Simulation summary

LiMgNaSiTe4 (Pc) by hybrid DFT (HSE06) → calculated band gap 2.7 eV